Simulation summary

| formula | case | functional | remark | log10 of the first-order pre-exponential factor for reaction of the adsorbed species in s⁻¹ at 250 °C | log10 k_fwd (k_fwd in s⁻¹, adsorbed reactant) at 250 °C |
|---|---|---|---|---|---|
| amorphous InGaZnO4 with 6.9 OH per nm² | reaction [C6H6N]* + Hf(NMe2)4 → NMe2* + [C6H6N]Hf(NMe2)3 (Hf(NMe2)4 = tetrakis(dimethylamido)hafnium) at a full inhibitor layer of aniline (bound by aniline + OH* → C6H6N* + H2O; 4.3 per nm²), less one molecule per cell,, 1.16 nm² cell, gas at 10 Pa | transition-state theory on r2SCAN+rVV10 | not checked against measurements; may be too low, as electrons probably enter the slab's coarsely sampled conduction band; one patch of a glass that a learned potential made; the slab has a lower form; with estimated vibrations | 8.9 | -15.5 |